DFT results

[DFT-HSE06] Ga1 In1 O4 Zn1 (R3m), lanthanum substitutional on zinc (LaZn), ordered cell, defect charge +1 (remark: its small supercell probably lowers the symmetry): distance from La to O (the 5th nearest O) = 2.55 Å, stretching force constant between La and O (the 5th nearest O) = 1.9 eV/Å²
[DFT-HSE06] β-Ga2O3 (C2/m), La on Ga's site, octahedral Ga site, neutral: distance from La to O (the nearest O) = 2.23 Å, stretching force constant between La and O (the nearest O) = 9.0 eV/Å², distance from La to O (the 2nd to 3rd nearest O) = 2.25 Å, stretching force constant between La and O (the 2nd to 3rd nearest O) = 8.5 eV/Å², distance from La to O (the 4th to 5th nearest O) = 2.42 Å, stretching force constant between La and O (the 4th to 5th nearest O) = 4.0 eV/Å²